DFT results

Formula  Symmetry  System  Method  Remark  Energy of formation [eV per atom]
La$_2$AsBi  P4/mmm  -  HSE06 hybrid DFT  -  -1.50
AgLuTe$_2$  R$\bar{3}$m  -  r2SCAN meta-GGA  -  -0.95
RuAg$_7$  I4/mmm  -  DFT (PBEsol)  -  0.28
ScHf$_3$C$_2$O$_2$  P3m1  -  r2SCAN meta-GGA  -  -1.99
Ti$_2$MnSe$_3$S$_3$  Cm  -  r²SCAN-L  doubtful: it includes the strain energy of another functional's geometry  -1.14
CrTi$_2$NbN$_4$  C2/m  -  OFR2  doubtful: it includes the strain energy of another functional's geometry  -1.44
SrCuNiP$_2$  F222  ordered F222 structure  r2SCAN meta-GGA  -  -0.74
Fr$_3$CuAg$_2$As$_2$  C2/m  -  r2SCAN meta-GGA  -  -0.37
TiPt$_3$  Pmmn  -  MACE-MPA-0 (machine-learned potential)  -  -0.82
CuCoGe  P$\bar{6}$2m  -  DFT (PBEsol)  -  -0.10
TaNb5P6  Amm2  -  DFT (PBEsol)  -  -1.08
LaIrInGa$_4$  P4/mmm  -  SG4  doubtful: it includes the strain energy of another functional's geometry  -0.56
cubic Cs2RbInF6  #225  -  BLYP  -  -3.01
Hf2Ti2NbN5  R-3m  -  r²SCAN+SOC  doubtful: it includes the strain energy of another functional's geometry  -1.75
Ga$_6$O  R$\bar{3}$m  -  MACE-MPA-0 (machine-learned potential)  -  -0.41
CaLaLiSSe$_2$  Cmcm  -  GAM  -  -1.45